Simulation summary

compound; space group; functional; minimum distance from Bi to any other atom [Å]
monoclinic BaBiO3; C2/m; PBEsol; 2.145